[RPBE on r2SCAN geometries] Li on Ti's site in amorphous TiB2, mean over sites (remark: not checked against measurements; a learned potential made the glass; sites were chosen for an easy hop of the host's atom): binding energy with an adjacent titanium vacancy, positive when binding is favorable = 0.00 eV
[PBEsol on r2SCAN geometries] Hf atom occupying an Ti site in amorphous TiSi, average over sites (remark: not checked against measurements; a learned potential made the glass; sites were chosen for an easy hop of the host's atom): binding energy with an adjacent titanium vacancy, positive when binding is favorable = 0.14 eV, migration barrier into a neighboring Ti vacancy = 1.04 eV, vacancy-hop activation energy relative to Ti self-diffusion (migration barrier difference minus binding energy) = -0.05 eV
[RPBE on r2SCAN geometries] K atom occupying an Ti site in amorphous TiB2, average over sites (remark: not checked against measurements; a learned potential made the glass; some hops differ from the host atom's; sites were chosen for an easy hop of the host's atom): binding energy with an adjacent titanium vacancy, positive when binding is favorable = 0.63 eV, vacancy-hop activation energy relative to Ti self-diffusion (migration barrier difference minus binding energy) = -1.65 eV
[r2SCAN meta-GGA] Sb atom occupying an Ti site in amorphous Ti47N33O20, average over sites (remark: not checked against measurements; a learned potential made the glass; some hops differ from the host atom's; only 2 sites gave a value; sites were chosen for an easy hop of the host's atom): binding energy with an adjacent titanium vacancy, positive when binding is favorable = 0.90 eV
[RPBE on r2SCAN geometries] Be on Ti's site in amorphous Ti42C17N41, mean over sites (remark: not checked against measurements; a learned potential made the glass; some hops differ from the host atom's; sites were chosen for an easy hop of the host's atom): binding energy with an adjacent titanium vacancy, positive when binding is favorable = 0.19 eV
[RPBE on r2SCAN geometries] Mg atom occupying an Ti site in amorphous Ru50Ti50, average over sites (remark: not checked against measurements; a learned potential made the glass; only 1 site gave a value; sites were chosen for an easy hop of the host's atom): binding energy with an adjacent titanium vacancy, positive when binding is favorable = -0.01 eV, migration barrier into a neighboring Ti vacancy = 0.31 eV
[RPBE on r2SCAN geometries] Ta atom occupying an Ti site in amorphous Ti38B25N37, average over sites (remark: not checked against measurements; a learned potential made the glass; sites were chosen for an easy hop of the host's atom): binding energy with an adjacent titanium vacancy, positive when binding is favorable = 0.08 eV, migration barrier into a neighboring Ti vacancy = 1.69 eV, vacancy-hop activation energy relative to Ti self-diffusion (migration barrier difference minus binding energy) = 0.44 eV
[RPBE on r2SCAN geometries] Zr atom occupying an Ti site in amorphous Ru50Ti50, average over sites (remark: not checked against measurements; a learned potential made the glass; some hops don't start from their lowest state; only 1 site gave a value; sites were chosen for an easy hop of the host's atom): binding energy with an adjacent titanium vacancy, positive when binding is favorable = 0.00 eV, migration barrier into a neighboring Ti vacancy = 0.32 eV